DFT results

With PBEsol, we obtain for TaRuRhCo (Pmmm) a distance from Ta to its farthest first-shell neighbor of 2.680 Å.

Calculations on TiTaAl6 (Cmmm) ((001) biaxial strain, ε = -3%) with LDA yield a distance from Ta to its farthest first-shell neighbor of 2.787 Å and a (001) out-of-plane strain of 0.853 %.